Computed values

Within ωB97M-V/SMD//B3LYP-D4, the second transition state in the aqueous cleavage of the Mo-O bond of MoO2(OH)-OMoO2OH (a cluster model of MoO3) by HO2⁻ (keeping its O-O bond) (3 further explicit waters, etchant at 1 mol/L, a path on which the metal first binds the new group; at this point: H transfer) is found to have a Mo(central)–O(leaving) Wiberg index of 0.59, an IAO partial charge of the central Mo of 1.90 e and an IAO atomic charge on the departing O atom of -0.87 e.
A Zn atom (neighbours O at 1.92, 1.95 and 1.98 Å; H at 1.74 Å; nearest metal In at 3.21 Å; 1.74 Å from the defect) at an O vacancy holding two H (charge 0; as two H on metals; the missing O was bonded to 3 In and 1 Zn; nearest metals In at 2.0 Å, In at 2.5 Å, Zn at 2.5 Å, In at 2.7 Å and In at 2.8 Å) in amorphous In-Ga-Zn oxide (In:Ga:Zn = 5:1:3) was studied in DFT-r2SCAN (remark: not checked against measurements; a learned potential made the glass; includes a lasting rearrangement of the glass; with the core hole its sign may differ), where its initial-state Zn 1s core-level shift (CLS) from the mean Zn binding energy in the defect-free film equals 0.38 eV and its initial-state Zn 1s core-level shift (CLS) from the same atom's binding energy in the pristine structure equals 0.56 eV.
Within RPBE, a 4-atom Au cluster on Al(111) (lowest form found, unreacted with the surface) (remark: the same calculation in r2SCAN+rVV10 missed its lab check; a larger cell may hold a lower, longer shape) is found to have a binding energy per atom relative to isolated adatoms (positive = bound) of 0.01 eV, a single-atom removal energy, referenced to an isolated adatom on the surface of -0.03 eV, an E_form per atom (vs. bulk metal) of -0.43 eV, a cohesive energy per atom of the adsorbed cluster, including its bonding to the surface, vs. free atoms (positive = bound) of 2.89 eV and a reaction energy for dissociation into adsorbed fragments of 2 and 2 atoms of -0.08 eV.
the vapor-phase conversion of WF₆ and Al(C₂H₅)₃ into W(C₂H₅)F₅ and Al(C₂H₅)₂F by exchange of ligands was studied in CCSD(T)//ωB97X-D3(BJ) (remark: not checked against measurements), where its enthalpy of reaction at 298 K equals -57.1 kJ mol⁻¹.